Computed values

Q: What does r2SCAN give for Sr4HfN4 (P-1)?
A: The shear modulus is 34 GPa and the Young's modulus is 90 GPa.

Q: What does r²SCAN+rVV10 give for NaY6Bi2MgTe6 (P3m1, trigonal)?
A: The shear modulus is 22 GPa and the Young's modulus is 57 GPa.

Q: What does PBEsol give for antiperovskite Ti3InN?
A: The shear modulus is 31 GPa and the Young's modulus is 88 GPa.

Q: What does r²SCAN+U give for TiTaVO6 (I41md, tetragonal)?
A: The shear modulus is 106 GPa and the Young's modulus is 275 GPa.

Task: estimate the r2SCAN result for BaLaGaO4 (P212121, orthorhombic).
Answer: shear modulus 49 GPa and Young's modulus 128 GPa

Q: What does r²SCAN+rVV10 give for ThTe2O6 (Pbcn, orthorhombic)?
A: The shear modulus is 41 GPa and the Young's modulus is 104 GPa.

Q: What does r2SCAN give for LaSb3Te7Se2 (R3m, rhombohedral)?
A: The shear modulus is 13 GPa and the Young's modulus is 33 GPa.

Task: estimate the r2SCAN result for Lu2Y2C3 (I213).
Answer: shear modulus 32 GPa and Young's modulus 86 GPa

Q: What does r²SCAN+U give for Tl2CuAsO4 (P21/c)?
A: The shear modulus is 10 GPa and the Young's modulus is 27 GPa.

Q: What does r²SCAN+rVV10 give for Sn4S5 (I4/m, tetragonal)?
A: The shear modulus is 22 GPa and the Young's modulus is 59 GPa.

Task: estimate the r²SCAN+rVV10 result for Na2AgSb2 (C2/m, monoclinic).
Answer: shear modulus 15 GPa and Young's modulus 40 GPa

Q: What does r2SCAN give for VTc4Si3 (I4/mcm, tetragonal)?
A: The shear modulus is 120 GPa and the Young's modulus is 314 GPa.

Q: What does r2SCAN give for CsAlSe2 (C2/c, monoclinic)?
A: The shear modulus is 7 GPa and the Young's modulus is 19 GPa.

Task: estimate the r2SCAN result for BaBi6O (R-3m, rhombohedral).
Answer: shear modulus 12 GPa and Young's modulus 32 GPa

Task: estimate the r2SCAN result for Sr2YN2 (P-3m1, trigonal).
Answer: shear modulus 18 GPa and Young's modulus 48 GPa

Q: What does r2SCAN give for Ni2Cu3 (C2/m, monoclinic)?
A: The shear modulus is 72 GPa and the Young's modulus is 190 GPa.

Task: estimate the r²SCAN+rVV10 result for ordered GaSe0.5S0.5 (P2/m, monoclinic).
Answer: shear modulus 18 GPa and Young's modulus 44 GPa

Task: estimate the r²SCAN+U result for monoclinic lanthanum vanadate.
Answer: shear modulus 42 GPa and Young's modulus 112 GPa

Q: What does PBEsol give for ReRuAl (P4mm)?
A: The shear modulus is 107 GPa and the Young's modulus is 281 GPa.

Task: estimate the r2SCAN result for LuAgV2Te4 (P21/m, monoclinic).
Answer: shear modulus 27 GPa and Young's modulus 68 GPa

Q: What does r²SCAN+rVV10 give for BaGe2Te3Se2 (Fd-3m, cubic)?
A: The shear modulus is 16 GPa and the Young's modulus is 40 GPa.

Q: What does r2SCAN give for Ni15O16 (P-1)?
A: The shear modulus is 92 GPa and the Young's modulus is 240 GPa.

Q: What does r2SCAN give for η-carbide W6Fe6C?
A: The shear modulus is 134 GPa and the Young's modulus is 345 GPa.

Task: estimate the r²SCAN+rVV10 result for ScSbS3 (R3m, rhombohedral).
Answer: shear modulus 24 GPa and Young's modulus 59 GPa

Q: What does r2SCAN give for MnP-type PtGe (Pnma)?
A: The shear modulus is 63 GPa and the Young's modulus is 167 GPa.

Task: estimate the r²SCAN+D4 result for Ho3N2 (P-3m1, trigonal).
Answer: shear modulus 60 GPa and Young's modulus 152 GPa

Q: What does r²SCAN+U give for CdFe2F6 (P42/mnm, tetragonal)?
A: The shear modulus is 29 GPa and the Young's modulus is 78 GPa.

Q: What does r2SCAN give for Na2LiMgB6C6 (Cm, monoclinic)?
A: The shear modulus is 78 GPa and the Young's modulus is 196 GPa.

Task: estimate the r²SCAN+U result for MgNiP2O7 (P21, monoclinic).
Answer: shear modulus 42 GPa and Young's modulus 101 GPa

Q: What does r²SCAN+U give for Cr3Rh2O12 (R-3)?
A: The shear modulus is 30 GPa and the Young's modulus is 70 GPa.

Task: estimate the r2SCAN result for langasite-type La3Ga5HfO14.
Answer: shear modulus 49 GPa and Young's modulus 131 GPa

Task: estimate the PBEsol result for Ti3Pd2InO (Fd-3m).
Answer: shear modulus 62 GPa and Young's modulus 166 GPa